[harmonic transition-state theory on optB88-vdW//rev-vdW-DF2] reaction Hf(MeCp)(NH2)* → Hf(MeCp)(NH)* + H* on Hf/N-terminated HfN(100) (remark: the same calculation in rev-vdW-DF2 missed its lab check on barriers; the program warned about an electronic state; the barrier may be too low, as DFT didn't follow the whole path): log10(k1/s⁻¹), forward step, T = 200 °C = 6.4, log10(k1/s⁻¹), forward step, T = 300 °C = 7.5, log10(k1/s⁻¹), forward step, T = 400 °C = 8.3, log10 of the backward rate constant in site⁻¹ s⁻¹ at 300 °C and unit coverages = 2.8
[harmonic transition-state theory on rev-vdW-DF2] reaction SiBr3I* → SiBr3* + I* on Si-terminated ZrSi2(021) (axes c < a < b) (remark: this method missed its lab check on barriers; the saddle is mainly another motion than the bond's breaking): log10(k1/s⁻¹), forward step, T = 200 °C = 11.6, log10(k1/s⁻¹), forward step, T = 300 °C = 11.7, log10(k1/s⁻¹), forward step, T = 400 °C = 11.8, log10 of the backward rate constant in site⁻¹ s⁻¹ at 300 °C and unit coverages = -3.9, log10 of the reactive sticking coefficient at 300 °C = 0.0
[harmonic transition-state theory on rev-vdW-DF2] the reaction SiN(CH3)2* + H* → HN(CH3)2* + Si* on Si-terminated Mo5Si3(110) (remark: this method missed its lab check on barriers; the saddle is only one stage's, and another may be higher; DFT didn't follow the whole path): log10(kf/s⁻¹) at 200 °C, per site at unit coverages = -8.1, log10(kf/s⁻¹) at 300 °C, per site at unit coverages = -4.5, log10(kf/s⁻¹) at 400 °C, per site at unit coverages = -1.9, log10 of the backward rate constant in site⁻¹ s⁻¹ at 300 °C and unit coverages = 4.5
[harmonic transition-state theory on optB88-vdW//rev-vdW-DF2] cleavage of hydrogen from surface-bound C2H4, with CH2CH and H both staying adsorbed, on RuAl(100) terminated by aluminum (remark: the same calculation in rev-vdW-DF2 missed its lab check on barriers): log10(k1/s⁻¹), forward step, T = 200 °C = 0.7, log10(k1/s⁻¹), forward step, T = 300 °C = 2.8, log10(k1/s⁻¹), forward step, T = 400 °C = 4.3, log10 of the backward rate constant in site⁻¹ s⁻¹ at 300 °C and unit coverages = 5.2, log10 of the reactive sticking coefficient at 300 °C = -5.0
[harmonic transition-state theory on RPBE//rev-vdW-DF2] elementary step BN(C(CH3)(NCH3))(CH3)* → B* + Me-amd* over Ru(10-11), Me-amd: N,N'-dimethylacetamidinate: log10(k1/s⁻¹), forward step, T = 200 °C = -2.1, log10(k1/s⁻¹), forward step, T = 300 °C = 0.5, log10(k1/s⁻¹), forward step, T = 400 °C = 2.2, log10 of the backward rate constant in site⁻¹ s⁻¹ at 300 °C and unit coverages = 5.5
[harmonic transition-state theory on RPBE//rev-vdW-DF2] the reaction Co(cyclo[CCHCHCHCH])(Cp)* → Co(Cp)* + cyclo[CCHCHCHCH]* on Al/Co-terminated CoAl(110) (remark: may include the slab's own magnetism; the program warned about an electronic state): log10(k1/s⁻¹), forward step, T = 200 °C = 3.2, log10(k1/s⁻¹), forward step, T = 300 °C = 5.0, log10(k1/s⁻¹), forward step, T = 400 °C = 6.2, log10 of the backward rate constant in site⁻¹ s⁻¹ at 300 °C and unit coverages = 7.2
[harmonic transition-state theory on rev-vdW-DF2] cleavage of hydrogen from surface-bound CH2OH, with CHOH and H both staying adsorbed, on CoSi2(111) terminated by silicon (remark: this method missed its lab check on barriers): log10(k1/s⁻¹), forward step, T = 200 °C = 9.1, log10(k1/s⁻¹), forward step, T = 300 °C = 9.7, log10(k1/s⁻¹), forward step, T = 400 °C = 10.1, log10 of the backward rate constant in site⁻¹ s⁻¹ at 300 °C and unit coverages = 9.7
[harmonic transition-state theory on rev-vdW-DF2] loss of one O atom from adsorbed PF2O to the Co(0001) surface, leaving PF2* and O* (remark: this method missed its lab check on barriers): log10(k1/s⁻¹), forward step, T = 200 °C = 1.6, log10(k1/s⁻¹), forward step, T = 300 °C = 3.6, log10(k1/s⁻¹), forward step, T = 400 °C = 4.9, log10 of the backward rate constant in site⁻¹ s⁻¹ at 300 °C and unit coverages = 4.4
[harmonic transition-state theory on rev-vdW-DF2] the reaction SiHI3* → SiHI2* + I* on Si-terminated NiSi2(111) (remark: this method missed its lab check on barriers; the saddle is mainly another motion than the bond's breaking): log10(k1/s⁻¹), forward step, T = 200 °C = 9.9, log10(k1/s⁻¹), forward step, T = 300 °C = 10.4, log10(k1/s⁻¹), forward step, T = 400 °C = 10.8, log10 of the backward rate constant in site⁻¹ s⁻¹ at 300 °C and unit coverages = 0.1, log10 of the reactive sticking coefficient at 300 °C = -1.3
[harmonic transition-state theory on RPBE//rev-vdW-DF2] SiI2CH3* → CH3* + SiI2* on Si-terminated Mo3Si(110): log10(k1/s⁻¹), forward step, T = 200 °C = -1.8, log10(k1/s⁻¹), forward step, T = 300 °C = 0.8, log10(k1/s⁻¹), forward step, T = 400 °C = 2.5, log10 of the backward rate constant in site⁻¹ s⁻¹ at 300 °C and unit coverages = 3.5
[harmonic transition-state theory on RPBE//rev-vdW-DF2] surface reaction CHNH2* → CHNH* + H* on the Ni-terminated δ-Ni2Si(100) surface (axes b < a < c): log10(k1/s⁻¹), forward step, T = 200 °C = 6.1, log10(k1/s⁻¹), forward step, T = 300 °C = 7.4, log10(k1/s⁻¹), forward step, T = 400 °C = 8.3, log10 of the backward rate constant in site⁻¹ s⁻¹ at 300 °C and unit coverages = 4.2
[harmonic transition-state theory on RPBE//rev-vdW-DF2] loss of one H atom from adsorbed BHF to the Pt(111) surface, leaving BF* and H* (remark: the saddle is mainly another motion than the bond's breaking): log10(k1/s⁻¹), forward step, T = 200 °C = 11.3, log10(k1/s⁻¹), forward step, T = 300 °C = 11.5, log10(k1/s⁻¹), forward step, T = 400 °C = 11.6, log10 of the backward rate constant in site⁻¹ s⁻¹ at 300 °C and unit coverages = 0.4
[harmonic transition-state theory on RPBE//rev-vdW-DF2] C2* → 2 C* on the Mo(111) surface: log10(k1/s⁻¹), forward step, T = 200 °C = -7.4, log10(k1/s⁻¹), forward step, T = 300 °C = -3.8, log10(k1/s⁻¹), forward step, T = 400 °C = -1.3, log10 of the backward rate constant in site⁻¹ s⁻¹ at 300 °C and unit coverages = 2.6
[harmonic transition-state theory on optB88-vdW//rev-vdW-DF2] the reaction SiBrI2* → SiI2* + Br* on Si-terminated TiSi(210) (axes b < c < a) (remark: the same calculation in rev-vdW-DF2 missed its lab check on barriers; no saddle was found on the path): log10(k1/s⁻¹), forward step, T = 200 °C = 12.6, log10(k1/s⁻¹), forward step, T = 300 °C = 12.7, log10(k1/s⁻¹), forward step, T = 400 °C = 12.8
[harmonic transition-state theory on RPBE//rev-vdW-DF2] the reaction RhO(cod)* → RhO* + cod* on Rh(111), cod: 1,5-cyclooctadiene (remark: DFT didn't follow the whole path): log10(k1/s⁻¹), forward step, T = 200 °C = -9.7, log10(k1/s⁻¹), forward step, T = 300 °C = -5.7, log10(k1/s⁻¹), forward step, T = 400 °C = -2.9, log10 of the backward rate constant in site⁻¹ s⁻¹ at 300 °C and unit coverages = 9.4
[harmonic transition-state theory on optB88-vdW//rev-vdW-DF2] bond scission in adsorbed SiCl3OC(CH3)(CHC(CH3)(O)) yielding the adsorbates SiCl2OC(CH3)(CHC(CH3)(O)) and Cl on the Si-terminated (011) facet of IrSi (cell edges b < a < c) (remark: the same calculation in rev-vdW-DF2 missed its lab check on barriers; a lower, chelated state may have been missed): log10(k1/s⁻¹), forward step, T = 200 °C = 3.9, log10(k1/s⁻¹), forward step, T = 300 °C = 5.3, log10(k1/s⁻¹), forward step, T = 400 °C = 6.4
[harmonic transition-state theory on optB88-vdW//rev-vdW-DF2] SiCl2F(a) → SiCl2(a) + F(a) on the Si-terminated (111) face of TiSi2, Strukturbericht C54 (remark: the same calculation in rev-vdW-DF2 missed its lab check on barriers): log10(k1/s⁻¹), forward step, T = 200 °C = 7.8, log10(k1/s⁻¹), forward step, T = 300 °C = 8.7, log10(k1/s⁻¹), forward step, T = 400 °C = 9.3, log10 of the backward rate constant in site⁻¹ s⁻¹ at 300 °C and unit coverages = 11.2
[harmonic transition-state theory on RPBE//rev-vdW-DF2] loss of one H atom from adsorbed CH3CHOH to the W(110) surface, leaving CH2CHOH* and H*: log10(k1/s⁻¹), forward step, T = 200 °C = 8.8, log10(k1/s⁻¹), forward step, T = 300 °C = 9.5, log10(k1/s⁻¹), forward step, T = 400 °C = 10.0, log10 of the backward rate constant in site⁻¹ s⁻¹ at 300 °C and unit coverages = 4.6
[harmonic transition-state theory on r2SCAN+rVV10//rev-vdW-DF2] TaBr5* + Al* → TaBr4* + AlBr* on Al-terminated Al3Ta(110) (remark: the same calculation in rev-vdW-DF2 missed its lab check on barriers; the saddle has no imaginary mode on a rigid slab; a lower path, on which other bonds change too, may exist; further bonds break past the saddle): log10(kf/s⁻¹) at 200 °C, per site at unit coverages = 3.9, log10(kf/s⁻¹) at 300 °C, per site at unit coverages = 5.3, log10(kf/s⁻¹) at 400 °C, per site at unit coverages = 6.4
[harmonic transition-state theory on RPBE//rev-vdW-DF2] CH2CCH* dissociation into CH2C* and CH* on the N/Ti-terminated TiN(100) surface: log10(k1/s⁻¹), forward step, T = 200 °C = -12.7, log10(k1/s⁻¹), forward step, T = 300 °C = -8.5, log10(k1/s⁻¹), forward step, T = 400 °C = -5.5, log10 of the backward rate constant in site⁻¹ s⁻¹ at 300 °C and unit coverages = 9.1
[harmonic transition-state theory on r2SCAN+rVV10//rev-vdW-DF2] the reaction CF2C(O)CHC(CF2)O* → CF2C(O)CHC(CF)O* + F* on Cu(111) (remark: the same calculation in rev-vdW-DF2 missed its lab check on barriers): log10(k1/s⁻¹), forward step, T = 200 °C = 4.0, log10(k1/s⁻¹), forward step, T = 300 °C = 5.7, log10(k1/s⁻¹), forward step, T = 400 °C = 6.9, log10 of the backward rate constant in site⁻¹ s⁻¹ at 300 °C and unit coverages = 6.6
[harmonic transition-state theory on r2SCAN+rVV10//rev-vdW-DF2] CCN* → CN* + C* on Si-terminated NbSi2(10-12) (remark: the same calculation in rev-vdW-DF2 missed its lab check on barriers; the surface itself rearranges): log10(k1/s⁻¹), forward step, T = 200 °C = -3.4, log10(k1/s⁻¹), forward step, T = 300 °C = -0.4, log10(k1/s⁻¹), forward step, T = 400 °C = 1.7, log10 of the backward rate constant in site⁻¹ s⁻¹ at 300 °C and unit coverages = 5.4
[harmonic transition-state theory on r2SCAN+rVV10//rev-vdW-DF2] elementary step CH3I* → CH3* + I* on the Ru/Si-terminated (110) surface of RuSi in the CsCl structure type (remark: the same calculation in rev-vdW-DF2 missed its lab check on barriers): log10(k1/s⁻¹), forward step, T = 200 °C = 2.8, log10(k1/s⁻¹), forward step, T = 300 °C = 4.5, log10(k1/s⁻¹), forward step, T = 400 °C = 5.7, log10 of the backward rate constant in site⁻¹ s⁻¹ at 300 °C and unit coverages = -3.0, log10 of the reactive sticking coefficient at 300 °C = -3.0
[harmonic transition-state theory on RPBE//rev-vdW-DF2] the reaction N(CH3)2* → CH3N* + CH3* on Al-terminated γ-TiAl(110): log10(k1/s⁻¹), forward step, T = 200 °C = -6.3, log10(k1/s⁻¹), forward step, T = 300 °C = -2.8, log10(k1/s⁻¹), forward step, T = 400 °C = -0.3, log10 of the backward rate constant in site⁻¹ s⁻¹ at 300 °C and unit coverages = -9.2